Computed values

1. tetragonal Ni7Al in #139, -1.5% biaxial strain in the (100) plane: DFT (r2SCAN) lowest zone-center optical phonon frequency (negative if imaginary) 153.8 1/cm
2. cubic Mg2NiAg in #225: DFT (r2SCAN) dimensionless electron–phonon coupling λel-ph 0.222, electron mean free path at 300 K 18.58 nm
3. MgCdZn2O4 in Pmm2: DFT (r2SCAN) electron effective mass 0.22 m₀
4. rhombohedral RbNa2YCl6 in #146: DFT (r2SCAN) C13 12.09 GPa, C33 26.58 GPa, C44 8.39 GPa, isotropic Poisson ratio (VRH) 0.321, polycrystalline longitudinal sound velocity 3.331 km/s, transverse wave speed cT in a polycrystalline solid 1.711 km/s
5. tetragonal Ag2HgSnS4 in #121, +1% uniaxial strain along [001]: DFT (PBEsol) lowest zone-center optical phonon frequency (negative if imaginary) 27.70 1/cm
6. tetragonal CaNb2Pt2 in #139: DFT (r2SCAN) ΔHf -0.5 eV atom⁻¹
7. rhombohedral MgPbF6 in #148, on the lattice of CdPbF6: DFT (r2SCAN) average nearest-neighbor distance 2.035 Å, average of the 6 shortest interatomic distances from the Mg site 2.028 Å
8. hexagonal ScC2 in #191, on the lattice of ScB2: PET-OMAD-S (machine-learned potential) (remark: without LO-TO splitting) highest optical phonon frequency at Γ 429 1/cm